{"formula": "VSb", "sg": "Pnma", "xc": "PBEsol", "formation energy per atom [eV per atom]": -0.1}
{"formula": "lead selenide", "sg": "P4/m, #83", "xc": "r2SCAN+rVV10", "formation energy per atom [eV per atom]": -0.6, "observed": "PbSe (clausthalite, Fm-3m): formation enthalpy = -100 kJ/mol, or -0.5182 eV/atom (298.15 K)"}
{"formula": "Ba2BiF", "sg": "Cmcm, #63", "xc": "r2SCAN+rVV10", "formation energy per atom [eV per atom]": -2.3}
{"formula": "K4Cu4AlF15", "sg": "Pm, #6", "xc": "HSE06", "formation energy per atom [eV per atom]": -2.5}
{"formula": "NaMn2CuAs2", "sg": "Amm2, #38", "xc": "r2SCAN", "formation energy per atom [eV per atom]": -0.5}
{"formula": "Cs2HgBr2Cl2", "sg": "I4/mmm, #139", "xc": "r2SCAN+rVV10", "formation energy per atom [eV per atom]": -1.6}
{"formula": "LiRhIn2", "sg": "Fm-3m, #225", "xc": "r2SCAN", "formation energy per atom [eV per atom]": -0.5}
{"formula": "LiBeP", "sg": "F-43m, #216", "xc": "r2SCAN", "formation energy per atom [eV per atom]": -0.6}
{"formula": "LuCrB4", "sg": "Pbam", "xc": "r2SCAN", "formation energy per atom [eV per atom]": -0.7}
{"formula": "Mn2Br3Cl3", "sg": "R3, #146", "xc": "r2SCAN+rVV10", "formation energy per atom [eV per atom]": -1.2}
{"formula": "SrHfTe3", "sg": "Pnma, #62", "xc": "r2SCAN+rVV10", "formation energy per atom [eV per atom]": -1.3}
{"formula": "dysprosium metaborate", "sg": "P1, #1", "xc": "r2SCAN+rVV10", "formation energy per atom [eV per atom]": -3.0}
{"formula": "Cs2PtPo2", "sg": "Immm, #71", "xc": "r2SCAN+rVV10", "formation energy per atom [eV per atom]": -0.8}
{"formula": "TiMn2B4", "sg": "Immm", "xc": "r2SCAN", "formation energy per atom [eV per atom]": -0.7}
{"formula": "cesium hexabromobismuthate(III)", "sg": "Fm-3m, #225", "xc": "r2SCAN+rVV10", "formation energy per atom [eV per atom]": -1.5}
{"formula": "rutile PtO2", "sg": "P42/mnm", "xc": "r2SCAN+rVV10", "formation energy per atom [eV per atom]": -0.6, "observed": "PtO2 (phase not stated): formation enthalpy = -133.98 kJ/mol (298 K)"}
{"formula": "Sr2HfTiO6", "sg": "P4cc, #103", "xc": "r2SCAN", "formation energy per atom [eV per atom]": -3.5}
{"formula": "OsBe2", "sg": "P-62m, #189", "xc": "PBE", "formation energy per atom [eV per atom]": 0.1}
{"formula": "Sr2ZnO2Cl2", "sg": "I4/mmm", "xc": "HSEsol", "formation energy per atom [eV per atom]": -2.5}
{"formula": "GeSi3Te6", "sg": "R-3m, #166", "xc": "PBE", "formation energy per atom [eV per atom]": 0.0}
{"formula": "HfTiS2", "sg": "P-6m2", "xc": "r2SCAN", "formation energy per atom [eV per atom]": -1.7}
{"formula": "uranyl chloride", "sg": "C2/m, #12", "xc": "r2SCAN+U", "formation energy per atom [eV per atom]": -2.5, "observed": "UO2Cl2 (Pnma): formation enthalpy = -1243.9 kJ/mol (298.15 K)"}
{"formula": "YAsTe", "sg": "P4/nmm", "xc": "r2SCAN", "formation energy per atom [eV per atom]": -1.3}
{"formula": "V2Al", "sg": "I4/mmm, #139", "xc": "r2SCAN", "formation energy per atom [eV per atom]": -0.2}